Simulation summary

ScAl [Pm-3m], substitutional indium impurity at the aluminum site (In_Al); RPBE on r2SCAN geometries (remark: not checked against measurements); solution energy of In relative to bulk In and bulk Al 0.28 eV
Ti2AlN [P63/mmc], substitutional gold impurity at the titanium site (Au_Ti); RPBE on r2SCAN geometries (remark: not checked against measurements); solution energy of Au relative to bulk Au and bulk Ti 2.62 eV
Y2Si2O7 (amorphous), one H2 molecule, lowest-energy site in one cell, centered 2.57 Å from the nearest atom of the pristine glass, shortest contact H–O 2.24 Å; rev-vdW-DF2 on r2SCAN+rVV10 geometries (remark: not checked against measurements; a learned potential made the glass); gas insertion energy E_ins (w.r.t. the free gas, negative for binding) -0.05 eV
added Ga atom in a-LaAlO3, q = +3, midgap Fermi level, mean over the most stable site in each supercell; DD-PBE0 on r2SCAN geometries (remark: not checked against measurements; a learned potential made the glass; the glass settled further in some cells); E_sol (ref. free Ga atom) -3.41 eV